DFT results

* Ti at the Σ13 (431)[-111] symmetric tilt grain boundary in fcc Cu, 1.02 solute atoms per nm²: PBEsol (remark: the same calculation in r2SCAN missed its lab check) solute segregation energy from its most stable site in bulk Cu to the most favourable segregation site (negative for exothermic segregation) -0.64 eV